1. Ru₃PtGeSi₃ (110) (P4mm, no. 99), 4.2 Å thick film: PBEsol specific surface energy 1.43 J/m2
2. Ir₂O₂F₃, film, in (001) orientation,, ≈11-Å-thick layer, indices in the ordered crystal's lattice basis: GAM (remark: doubtful: the cells may be in different spin or electronic states, so their differences needn't come from the stated change) electronic density of states near the Fermi level (within about 0.2 eV) 0.659 states/eV per atom
3. Fe3Ge (Pm-3m), Cu substituting for Ge, 1 in 8: SOGGA (remark: doubtful) total spin moment ms of the cell 53.43 Bohr magnetons
4. Mg₂Ga₅ (I4/mmm, no. 139), In_Mg, on 1 of 12 sublattice sites: r2SCAN substitution energy E_sub 1.01 eV
5. ordered Hf₀.₅Ti₀.₅C (100) (Pmmn, no. 59), 9.5 Å thick film: r²SCAN+rVV10 (remark: doubtful: it includes the strain energy of another functional's geometry) specific surface energy 4.06 J/m2
6. Pt₃Ni₂Au (110) (P4/mmm, no. 123), 3.9 Å thick film: PBEsol net spin moment 0.48 μB/atom
7. MgNi2Ga, (110) film, about 8 Å thick, with Al for the outermost Ga: HSE06 WF 4.30 eV
8. BiTeSe₄ (P2/m, no. 10), free-standing 2D crystal, 4 layers thick: r²SCAN+D3(BJ) electronic density of states near the Fermi level (within about 0.2 eV) 0.521 states/eV per atom
9. CoPt₂Ni₃ (P3m1, no. 156): r2SCAN heat of formation -0.01 eV/atom
10. PdGaO2 (P63/mmc): SevenNet-0 (machine-learned potential) elastic tensor component C44 39.18 GPa, ν (Hill average) 0.338
11. RbCuC₂ (P4₂/mmc, no. 131), B_C, on 1 of 16 sublattice sites: r²SCAN+rVV10 (remark: doubtful: the cell isn't fully relaxed) total spin moment ms of the cell 1 Bohr magnetons, largest single-site spin moment (m_max) 0.174 Bohr magnetons
12. Nb₃VB₄ (Cm, no. 8): r²SCAN-L electronic density of states near the Fermi level (within about 0.4 eV) 0.287 states/eV per atom